{"compound": "interstitial H in amorphous Sn-Zn oxide (Sn:Zn = 1:1)", "system": "155-atom sample no. 2", "method": "DFT-HSE06", "remark": "a learned potential made the glass; the activation energy is too high, to judge by measurements on In-Ga-Zn oxides", "long-range migration barrier from the deepest site (charge +1) [eV]": 1.19}
{"compound": "interstitial H in amorphous In-Ga-Mg oxide (In:Ga:Mg = 1:1:1)", "system": "mean over samples", "method": "DD-PBE0", "remark": "a learned potential made the glass; the activation energy is too high, to judge by measurements on In-Ga-Zn oxides", "long-range migration barrier from the deepest site (charge +1) [eV]": 1.50}
{"compound": "interstitial H in amorphous In-Zn oxide (In:Zn = 1:2)", "system": "156-atom sample no. 7", "method": "HSE06 (relaxed in HSE06)", "remark": "a learned potential made the glass; the activation energy is too high, to judge by measurements; corrected for the glass's own relaxation", "long-range migration barrier from the deepest site (charge +1) [eV]": 1.00}
{"compound": "interstitial hydrogen in amorphous indium tin oxide (In:Sn = 9:1)", "system": "153-atom sample no. 3", "method": "DFT-HSE06", "remark": "a learned potential made the glass; the activation energy is too high, to judge by measurements on In-Ga-Zn oxides", "long-range migration barrier from the deepest site (charge +1) [eV]": 1.25}
{"compound": "H_i in a-In-Si-Zn-O (In:Si:Zn = 3:1:2)", "system": "145-atom sample no. 5", "method": "DFT-HSE06", "remark": "a learned potential made the glass; the activation energy is too high, to judge by measurements on In-Ga-Zn oxides", "long-range migration barrier from the deepest site (charge +1) [eV]": 1.30}
{"compound": "H_i in a-In-Ga-Zn-O (In:Ga:Zn = 3:1:1)", "system": "168-atom sample no. 8", "method": "HISS", "remark": "a learned potential made the glass; the activation energy is too high, to judge by measurements", "long-range migration barrier from the deepest site (charge +1) [eV]": 1.43}